* 180-degree domain wall on (11-20) in R3c-phase LiNbO3, Y-type domain wall, biaxial strain of -1% (⊥ c): HSE06 on r2SCAN+rVV10 geometries (remark: not checked against measurements) E_DW 180.5 mJ/m²
* 180° domain wall of (100) orientation in ZrO2 in its polar orthorhombic Pca2_1 structure, tetragonal displacement pattern conserved, zero shift between polar layers, (ε_a, ε_b) = (-3%, 0%) perpendicular to P: r2SCAN meta-GGA (remark: not checked against measurements) E_DW 180.3 mJ/m², domain-wall migration barrier for a one-step shift of the whole wall, with O staying in its cation tetrahedron 45.6 mJ/m², difference in polarization between the two sides of the wall, O staying in its cation tetrahedron 112.8 μC/cm2
* 180° domain wall of (010) orientation in Hf0.982Si0.018O2 in its polar orthorhombic Pca2_1 structure, wall type with switched tetragonal distortion and zero relative shift of the polar layers, equivalent locally to Pbca, one random distribution of the cations, 168 sites in the model: HSE06 on r2SCAN+rVV10 geometries (remark: not checked against measurements) E_DW -11 mJ/m²
* the 180° domain wall on (010) in polar orthorhombic (Pca21) Hf0.125Zr0.875O2, with the tetragonal pattern kept and the polar layers in register, one random arrangement of 216 sites: HSE06 on r2SCAN+rVV10 geometries (remark: not checked against measurements; a lower form on the path isn't counted) E_DW 293 mJ/m²